Computed values

r2SCAN on r2SCAN+rVV10 geometries run on clean monoclinic HfO2(001) surface, surface Hf atom (bonded to 6 O, and to Cl of the adsorbate; 1.2 Å below the adsorbate-free surface's top heavy atom; one of 2 alike) beside reacted BCl3 (split into BCl2 (on Hf and O) and Cl (on Hf)), adsorption density 0.95 nm⁻² (remark: the surface is metastable, as it has a lower form; other products may be lower) finished: ground-state Bader charge of Hf = 2.63 e, Bader atomic charge q(Hf) in the core-hole final state, hole charge counted = 2.77 e, range (max − min) of Hf 4f7/2 shifts over like atoms in the initial-state approximation = 0.13 eV